With SevenNet-l3i5 (machine-learned potential), we obtain for Al2Ge2O7 (space group C2/m) (remark: without LO-TO splitting) an ω_max(Γ) of 1054 cm^-1.
With MACE-MPA-0 (machine-learned potential), we obtain for bismuth copper oxysulfide (BiCuOS) (space group P4/nmm) (remark: without LO-TO splitting) an ω_max(Γ) of 405 cm^-1.
With r²SCAN, we obtain for HfZr2N (space group C2) (-0.5% strain applied along the [100] axis) (remark: without LO-TO splitting) an ω_max(Γ) of 509 cm^-1.
With GGA-PBEsol, we obtain for CaZrBi2 (space group R-3m) (+2.4% strain applied along the [1-100] axis) (remark: without LO-TO splitting) an ω_max(Γ) of 181 cm^-1.
Calculations on KIrSe2 (space group P-3m1) with HSE (remark: without LO-TO splitting) yield an ω_max(Γ) of 229 cm^-1.
With SevenNet-l3i5 (machine-learned potential), we obtain for lutetium tantalate (LuTaO4) (space group Cmc21) (remark: without LO-TO splitting) an ω_max(Γ) of 921 cm^-1.
With PET-MAD-S 1.6+D3(BJ) (machine-learned potential), we obtain for LiLuOS (space group P4/nmm) (remark: without LO-TO splitting) an ω_max(Γ) of 598 cm^-1.
With GGA-PBEsol, we obtain for VFe3 (space group Pm-3m) (under uniaxial strain of +1% in the [111] direction, other dimensions fixed) (remark: doubtful; without LO-TO splitting) an ω_max(Γ) of 328 cm^-1.
Calculations on AlScZr2 (space group Pmm2) with SevenNet-l3i5 (machine-learned potential) (remark: doubtful: it relaxed to a cell whose proportions differ from the given one's by over 8%; without LO-TO splitting) yield an ω_max(Γ) of 239 cm^-1.
With r²SCAN, we obtain for AgMnO2 (space group C2/m) (remark: not the ground state; without LO-TO splitting) an ω_max(Γ) of 640 cm^-1.
Calculations on Pb5S4Te (space group C2/m) with GGA-PBEsol (remark: without LO-TO splitting) yield an ω_max(Γ) of 215 cm^-1.
Calculations on ordered In0.5Ga0.5P0.5Sb0.5 (space group R3m) (keeping the InGaAsSb lattice) with GGA-PBEsol (remark: without LO-TO splitting) yield an ω_max(Γ) of 316 cm^-1.
Calculations on HfRhNiSn (space group F-43m) with r²SCAN (remark: without LO-TO splitting) yield an ω_max(Γ) of 170 cm^-1.
Calculations on CoNiSn4 (space group P4/mmm) with GGA-PBEsol (remark: without LO-TO splitting) yield an ω_max(Γ) of 201 cm^-1.
With GGA-PBEsol, we obtain for β-molybdenum digermanide (+1.6% strain applied along the [001] axis) (remark: without LO-TO splitting) an ω_max(Γ) of 257 cm^-1.
Calculations on ZnHfN2 (space group I-42d) with r²SCAN (remark: without LO-TO splitting) yield an ω_max(Γ) of 753 cm^-1.
Calculations on Mo3Co3Al2 (space group R32) (under an applied pressure of 4 GPa) with GGA-PBEsol (remark: without LO-TO splitting) yield an ω_max(Γ) of 349 cm^-1.
Calculations on PtAg2CuAl4 (space group P3m1) with r²SCAN (remark: without LO-TO splitting) yield an ω_max(Γ) of 351 cm^-1.
With GGA-PBEsol, we obtain for Rb2HgSe2 (space group I4/mmm) (keeping the K2HgSe2 lattice) (remark: without LO-TO splitting) an ω_max(Γ) of 265 cm^-1.
With GGA-PBEsol, we obtain for NbCo2 (space group Immm) (remark: without LO-TO splitting) an ω_max(Γ) of 237 cm^-1.
Calculations on BaSrAg2S2Se (space group Cm) (under an applied pressure of 1 GPa) with r²SCAN (remark: without LO-TO splitting) yield an ω_max(Γ) of 258 cm^-1.
Calculations on Zr3SeS5 (space group R3) ((0001) plane strained biaxially by -1%) with r2SCAN+D3(BJ) (remark: without LO-TO splitting) yield an ω_max(Γ) of 332 cm^-1.
Calculations on Y2CuZnAs2O2 (space group P-4m2) ((110) plane strained biaxially by +1.6%) with r²SCAN (remark: without LO-TO splitting) yield an ω_max(Γ) of 543 cm^-1.
Calculations on Cs2PoBrCl5 (space group I4mm) (+3% biaxial strain in the (100) plane) with GGA-PBEsol (remark: without LO-TO splitting) yield an ω_max(Γ) of 271 cm^-1.
With GGA-PBEsol, we obtain for NaMoTl2F6 (space group Fm-3m) ((111) in-plane biaxial strain of +2%, no out-of-plane cell relaxation) (remark: without LO-TO splitting) an ω_max(Γ) of 509 cm^-1.
With Stillinger-Weber (force field), we obtain for ordered CdS0.25Se0.5Te0.25 (space group R3m) ((10-10) plane strained biaxially by +1%) (remark: without LO-TO splitting) an ω_max(Γ) of 348 cm^-1.
With PET-OMAD-S (machine-learned potential), we obtain for Pt3Ir3GeSi2 (space group P-62m) (remark: without LO-TO splitting) an ω_max(Γ) of 414 cm^-1.
Calculations on infinite-layer LaNiO2 ((001) plane strained biaxially by -1.6%) with r²SCAN (remark: doubtful; without LO-TO splitting) yield an ω_max(Γ) of 598 cm^-1.
Calculations on In2BiSbS6 (space group Pmn21) ((100) plane strained biaxially by +0.75%) with MACE-MPA-0 (machine-learned potential) (remark: without LO-TO splitting) yield an ω_max(Γ) of 329 cm^-1.
Calculations on Fe3S4 (space group Fd-3m) with GGA-PBEsol (remark: doubtful; without LO-TO splitting) yield an ω_max(Γ) of 441 cm^-1.
With r²SCAN, we obtain for ordered Mg0.5Cd0.5S0.5Se0.5 (space group P3m1) (remark: without LO-TO splitting) an ω_max(Γ) of 308 cm^-1.
With PET-OMat-S (machine-learned potential), we obtain for AuCuZnAl (space group P4mm) (remark: without LO-TO splitting) an ω_max(Γ) of 280 cm^-1.